Li₂MgGe (F-43m) by PBE => volume 16.8 Å³ per atom
Li₄BeN₂ (Immm) by r2SCAN => formation energy -0.65 eV per atom